First-principles data

r²SCAN+rVV10 gives a free-standing (011) slab of nonpolar orthorhombic (Pbcn) Hf0.5Zr0.5O2 with 8 cation layers (indexed with a = 4.9 Å, b = 5.7 Å, c = 5.2 Å, alternating Hf/Zr layers, coverage of 2 H2O per 38 Å² surface cell on each side) (remark: not checked against measurements; it may have no barrier to the lower form; sensitive to the arrangement of H; only metastable) an avg. bond length of OH bound to 2 cations (higher-E_vac face) of 2.15 Å and a mean net charge per OH from Bader analysis (bound to 2 cations, higher-vacuum-level face) of -0.69 e.